Computed values

amorphous InGaZnO4 of low density (5.53 g/cm³), O atom (bonded to 2 In and 1 Ga; 3.90 Å from the defect) at interstitial H (charge -1; as H on metal; nearest metals Zn at 1.7 Å, In at 1.9 Å, Zn at 3.0 Å, Ga at 3.3 Å and Ga at 3.5 Å) | DFT-r2SCAN (remark: not checked against measurements; a learned potential made the glass; usually not the lowest form at this charge; without the cell's charged background, about 0.2 eV higher per unit of positive charge; with the core hole its sign may differ) | O 1s XPS binding energy shift (initial-state approximation) referenced to the mean of all O sites in the defect-free film -0.10 eV | change in the atom's initial-state O 1s binding energy on introducing the defect -0.07 eV